Calculated properties

* melt-quenched amorphous InGaZnO$_{4}$ (quench rate 270 K/ps), O atom (bonded to 2 In and 2 Zn; 3.53 Å from the defect) at interstitial H (charge -1; as a hydroxyl; nearest metals In at 2.5 Å, In at 2.5 Å, In at 2.8 Å, Zn at 2.8 Å and In at 3.0 Å): r2SCAN (remark: such values missed their lab check; a learned potential made the glass; metals trap two of the electrons, and in HSE06 such forms are almost never as stable as charge +1) C_Q (e²qQ/h) of ¹⁷O 1.60 MHz, quadrupolar asymmetry 0.14